First-principles data

crystal	case	theory	remark	removal energy at the easiest site found, with any ligands taken from the surface [eV]
Ge(110), with one H on each top Ge atom, after adsorbing 1.5 HCl per nm²	removal of one surface atom as GeCl2(g), 1.36 nm² cell	r2SCAN+rVV10	not checked against measurements; a rebuilt layer, which a real surface needn't reach; an upper bound	3.70
H/Nb(110) with 13.0 H atoms nm⁻² adsorbed on the originally clean surface	removal of one surface atom as Nb(g), 0.92 nm² cell	rev-vdW-DF2//r2SCAN+rVV10	not checked against measurements; an upper bound	8.96
(10-10) face of GaN, capped with one F per top-layer Ga and one H per top-layer N, after adsorbing 1.0 HF per nm²	removal of one surface atom as NH3(g), 0.99 nm² cell	RPBE//r2SCAN+rVV10	not checked against measurements; an upper bound	1.95
F-covered Si(111) at 3.9 F atoms/nm², starting from the clean (2×2) reconstruction with adatoms and rest atoms	removal of one surface atom as SiF4(g), 1.53 nm² cell	HSE06//r2SCAN+rVV10	not checked against measurements; an upper bound	3.25
initially unpassivated 4H-SiC(11-20) with 11.2 nm⁻² adsorbed H	removal of one surface atom as SiH4(g), 1.07 nm² cell	r2SCAN+rVV10	not checked against measurements; an upper bound	7.76